{"compound": "alpha-KAlH4", "method": "r²SCAN", "K 3p orbital occupancy per atom": 6.0, "occupied K 3p band centre relative to the VBM [eV]": -11.66, "Al 3p orbital occupancy per atom": 1.9, "occupied Al 3p band centre relative to the VBM [eV]": -0.76, "H 1s orbital occupancy per atom": 1.3, "occupied H 1s band centre relative to the VBM [eV]": -1.19}
{"compound": "LaMgN3", "space_group": "P-1", "method": "r²SCAN", "La 5d orbital occupancy per atom": 1.6, "mean energy of the filled lanthanum 5d states measured from the Fermi level [eV]": -3.41, "La 4f orbital occupancy per atom": 0.3, "mean energy of the filled lanthanum 4f states measured from the Fermi level [eV]": -2.18, "N 2p orbital occupancy per atom": 3.8, "mean energy of the filled nitrogen 2p states measured from the Fermi level [eV]": -4.48}
{"compound": "Pd5CuAu6", "space_group": "Cmmm, No. 65", "method": "r²SCAN", "Pd 4d orbital occupancy per atom": 9.4, "mean energy of the filled palladium 4d states measured from the Fermi level [eV]": -2.08, "Cu 3d orbital occupancy per atom": 9.8, "mean energy of the filled copper 3d states measured from the Fermi level [eV]": -2.04, "Au 5d orbital occupancy per atom": 9.7, "mean energy of the filled gold 5d states measured from the Fermi level [eV]": -3.84}
{"compound": "Rb2Co2PdS4", "space_group": "C2/m, No. 12", "method": "r²SCAN", "Rb 4p orbital occupancy per atom": 6.0, "occupied Rb 4p band centre relative to the VBM [eV]": -11.71, "Co 3d orbital occupancy per atom": 7.7, "occupied Co 3d band centre relative to the VBM [eV]": -1.79, "Pd 4d orbital occupancy per atom": 9.0, "occupied Pd 4d band centre relative to the VBM [eV]": -3.18}
{"compound": "AgInSn3", "space_group": "C2/m, No. 12", "method": "r²SCAN", "Ag 4d orbital occupancy per atom": 9.8, "mean energy of the filled silver 4d states measured from the Fermi level [eV]": -5.22, "In 5s orbital occupancy per atom": 1.4, "mean energy of the filled indium 5s states measured from the Fermi level [eV]": -4.79, "In 5p orbital occupancy per atom": 1.8, "mean energy of the filled indium 5p states measured from the Fermi level [eV]": -3.67}
{"compound": "FePd6Sb", "space_group": "P4/mmm, No. 123", "method": "r²SCAN", "Sb 5p orbital occupancy per atom": 3.1, "mean energy of the filled antimony 5p states measured from the Fermi level [eV]": -4.86}
{"compound": "BaPdPt2In4", "space_group": "R-3m, No. 166", "method": "r²SCAN", "In 5s orbital occupancy per atom": 1.2, "mean energy of the filled indium 5s states measured from the Fermi level [eV]": -5.76, "In 5p orbital occupancy per atom": 2.2, "mean energy of the filled indium 5p states measured from the Fermi level [eV]": -3.32}
{"compound": "AgZr2TeO8", "space_group": "C2/m, No. 12", "method": "r²SCAN", "Te 5p orbital occupancy per atom": 1.2, "occupied Te 5p band centre relative to the VBM [eV]": -6.43, "O 2p orbital occupancy per atom": 5.0, "occupied O 2p band centre relative to the VBM [eV]": -3.25}
{"compound": "NiIrSb6", "space_group": "C2/m, No. 12", "method": "r²SCAN+rVV10", "Ni 3d orbital occupancy per atom": 8.9, "mean energy of the filled nickel 3d states measured from the Fermi level [eV]": -2.84, "Ir 5d orbital occupancy per atom": 8.2, "mean energy of the filled iridium 5d states measured from the Fermi level [eV]": -3.61, "Sb 5s orbital occupancy per atom": 1.7, "mean energy of the filled antimony 5s states measured from the Fermi level [eV]": -9.91}
{"compound": "La6Bi2TeSe3", "space_group": "C2/m", "method": "r²SCAN+rVV10", "La 5d orbital occupancy per atom": 2.1, "La 4f orbital occupancy per atom": 0.2, "mean energy of the filled lanthanum 4f states measured from the Fermi level [eV]": -2.01, "Bi 6s orbital occupancy per atom": 1.5, "mean energy of the filled bismuth 6s states measured from the Fermi level [eV]": -10.80, "Bi 6p orbital occupancy per atom": 3.6}
{"compound": "Mg2TiPt3", "space_group": "P4/mmm", "method": "r²SCAN", "Ti 3d orbital occupancy per atom": 2.8, "mean energy of the filled titanium 3d states measured from the Fermi level [eV]": -2.47, "Pt 5d orbital occupancy per atom": 9.2, "mean energy of the filled platinum 5d states measured from the Fermi level [eV]": -3.74}
{"compound": "Mg2ZnSnF8", "space_group": "Cmmm, No. 65", "method": "r²SCAN", "F 2p orbital occupancy per atom": 5.8, "occupied F 2p band centre relative to the VBM [eV]": -4.73}